intermetallic NbPd₃Zn₂ (#123) by DFT-r2SCAN => bulk resistivity × MFP, c direction 14.06 10⁻¹⁶ Ω m²
hafnium niobium nitride Hf₂Nb₃N₄ (#164) by DFT-PBEsol => bulk modulus B0 280 GPa
ordered K₀.₅Na₀.₅TlI₂ (#10), [100] axis strained uniaxially by +3% by DFT-r2SCAN => average volume per atom 42.1 Å³ per atom
Hf2Zr2VMoNi2 (I4mm) by PET-OMat-S (machine-learned potential) => bulk modulus B0 124 GPa